HSE06 predicts that rhombohedral Mg2SbN [#166] has a minimum optical phonon frequency ω_min at the Γ point (imaginary modes negative) of 51.83 1/cm.

r2SCAN+D3(BJ) predicts that trigonal PtZrSe2Te2 [#156] (remark: without LO-TO splitting) has a highest phonon wavenumber at q = 0 (without LO–TO splitting) of 243 1/cm.

HSE06 gives cubic PdNiMg2 [#225] a heat of formation of -0.50 eV atom⁻¹.

r²SCAN predicts that Pd4S [P-421c] (+1.2% uniaxial strain along [100]) has a lattice parameter c of 5.584 angstrom, a volumetric mass density of 10.17 g cm⁻³, a mean nearest-neighbour (NN) spacing of 2.353 angstrom, a shortest S–neighbor distance in the first coordination shell of 2.347 angstrom, a maximum distance from S to its first-shell neighbors of 2.491 angstrom and a mean ε_trans of -0.424 %. In experiments on unstrained Pd4S (P-421c), the density is 10.27 g/cm³ (single crystal, 298 K). In experiments on unstrained Pd4S (tetragonal, Pd4Se type, P-421c), a = 5.115, c = 5.59 Å.